Computed values

YAG (Y3Al5O12) (Ia-3d), Bi on Y's site
functional: DD-RSH-CAM
remark: spin-orbit coupling matters here, and is left out; a charge may not be stable; the host's gap may be too wide
transition level ε(2+/+) measured from the VBM: 2.27 eV
transition level ε(2+/+) measured down from the CBM: 5.81 eV
transition level ε(+/0) measured from the VBM: 2.48 eV
transition level ε(+/0) measured down from the CBM: 5.60 eV

ZrO₂:(Si,Ce) in the polar Pca2₁ phase, on 3.12% and 3.12% of cation sites respectively, stress-free, one quasi-random Zr30SiCeO64 cell, uniform polarization reversal with oxygen crossing the cation planes, through Pbcm
functional: r2SCAN+rVV10
transition-state cell volume normalized per cation site: 33.31 Å3
computed E_gap (at the transition state): 2.29 eV

wurtzite GaN (P63mc), Mn on Ga's site next to a vacancy of N, net spin 4 μB at charge +1 and 5 μB at charge 0, in a metastable form at charge +1
functional: DD-r2SCAN
transition level ε(+/0) measured from the VBM: 0.99 eV
transition level ε(+/0) measured down from the CBM: 2.70 eV

quartz (silicon(IV) oxide) (P3₂21, #154), Zr–Na defect pair (Zr_{Si}–Naᵢ), charge 0, spin 1/2, about C1 symmetry, nucleus: Si with 4 O at 1.58 to 1.63 Å, 3.32 Å from the atom with the most spin
functional: r2SCAN on HSE06 geometries
remark: this charge is never the stable one; the isotropic part lacks core polarization
²⁹Si isotropic hyperfine coupling constant: -5.55 MHz
b(²⁹Si) (A∥ = a + 2b): -0.66 MHz